Computed values

TmNi4Au in F-43m was studied in DFT (PBEsol), where its lattice constant a equals 6.843 Å. In experiments on TmNi4Au (F-43m), a = 6.982 Å (MgSnCu4 type, X-ray diffraction).
YZr$_2$N$_3$ in I4/mmm was studied in HSE06 hybrid DFT, where its calculated band gap equals 0.0 eV.
Within EV93, a thin film exposing the (110) face of Au$_8$Sb (about 13 Å thick, with Pd for the outermost Au) is found to have a density of states within about 0.2 eV of the Fermi level of 0.361 states/eV per atom.
Within DFT (PBEsol), the (100) surface of MnFe2Ni3 in P4/nmm (5.2 Å film) is found to have a density of states within about 0.2 eV of the Fermi level of 1.266 states/eV per atom, a spin polarisation near the Fermi level of -34.21 % and a largest spin moment on one atom of 3.802 μB.
Within r2SCAN meta-GGA, neutral antisite indium on the thallium sublattice (site 2 of 2) in Tl$_3$In$_2$I$_5$ in C2/m (30-atom cell, from the pure elements) is found to have a formation energy of 0.5 eV.
a Co$_4$PtAl$_5$(1 1 0) slab in P4/mmm (4.0 Å film) was studied in r2SCAN meta-GGA, where its density of states within about 0.2 eV of the Fermi level equals 0.543 states/eV per atom, its spin polarisation near the Fermi level equals -20.57 % and its largest spin moment on one atom equals 1.630 μB.
Carbon substituting for nitrogen (site 4 of 5) in In$_3$Ga$_3$N$_5$As in Cm (1 in 15) was studied in DFT-LDA (remark: doubtful: it includes the strain energy of another functional's geometry), where its substitution energy equals 1.8 eV.
A thin film exposing the (0001) face of Ti$_6$Al$_2$O (about 9 Å thick (on the ordered crystal's own axes), with Zr for the outermost Ti) was studied in DFT (PBEsol), where its work function equals 4.2 eV.
Within HSE06 hybrid DFT, a NaAgIn$_2$Te$_4$(1 0 0) slab in I$\bar{4}$2m (12.8 Å film) is found to have an electron affinity of 4.2 eV.
A15 Nb$_3$Sn was studied in DFT (PBEsol), where its lattice constant a equals 5.256 Å. In experiments on it, a = 5.291 Å (Cr3Si type, 75 at.% Nb).
Within HSE06 hybrid DFT, a neutral iridium-site vacancy in TaRu$_3$IrCo$_3$ in P$\bar{4}$m2 (32-atom cell) is found to have a density of states within about 0.4 eV of the Fermi level of 0.707 states/eV per atom.
ordered Zn$_{0.5}$Cd$_{0.5}$GeN$_2$ in Pc was studied in r2SCAN meta-GGA, where its hole mass (harmonic mean over directions) equals 0.510 m_e and its energy of mixing from ZnGeN2 and CdGeN2 in the Pna21 structure equals 17.34 meV/atom.